DFT results

Compound & Space group & System & Theory & Result \\
\hline
ordered W$_{0.5}$Mo$_{0.5}$O$_{3}$ & P4mm & V$_\text{O}^{0}$ (next to 1 Mo), 32-atom supercell & GGA-PBE & average outward displacement of the defect's nearest neighbors 0.529 Å; maximum change in position of a host atom 0.529 Å \\
ordered CdS$_{0.5}$Se$_{0.5}$ & P3m1 & - & GGA-PBE & cell volume per atom 27.7 Å3/atom \\
ordered In$_{0.4}$Ga$_{0.6}$Sb & Cm & Ga$_\text{i}^{0}$, relative to the pure elements, supercell of 30 atoms & r²SCAN & formation energy 1.90 eV \\
(11-20)-oriented Al$_{4}$CuRu surface & R-3m & slab thickness = 4.0 Å & LDA & work function 4.55 eV \\